First-principles data

substitutional Ge on an In site near the amorphous HfO₂/amorphous In₃GaZn₂O₈ interface (0.7 Å from interface 2 in a-In₃GaZn₂O₈, coordinated by 6 O) was studied in HSE06 (remark: one site in one model; one charge is only metastable; this method missed its lab check; includes rebonding), where its vertical level above valence band of amorphous In3GaZn2O8 (charge 0 to +1) equals 1.67 eV, its relaxation energy after the vertical transition (charge 0 to +1) equals 2.14 eV and its mass-weighted displacement ΔQ between the charge states (+1/0) equals 13.5 amu^½ Å.